{"compound": "(010) monoclinic Bi₂AgO₃F surface", "space_group": "P2₁/m", "system": "3.5 Å thick", "method": "SevenNet-l3i5+D3(BJ) (machine-learned potential)", "surface energy σ [J/m²]": 0.50}
{"compound": "trigonal TiSi₃O₈", "space_group": "P3m1", "method": "BEEF-vdW", "remark": "doubtful: it includes the strain energy of another functional's geometry", "formation energy referenced to the P63/mmc phases of SiO₂ and TiO₂ [meV per atom]": 26.32}
{"compound": "rhombohedral SnCdPb₂Se₄", "space_group": "R3m", "method": "SG4", "remark": "doubtful: the gap is so narrow that the bands may be inverted", "electron effective mass m* [m₀]": 0.12}
{"compound": "trigonal Al₂InAs₃", "space_group": "P3m1", "system": "germanium dopant on an arsenic site (site 2 of 6), 1/24 substitution", "method": "r2SCAN", "a [Å]": 4.094, "c-axis length [Å]": 20.37, "mean distance between the dopant and its 4 nearest neighbours [Å]": 2.489, "relative change in mean atomic volume [%]": 0.007}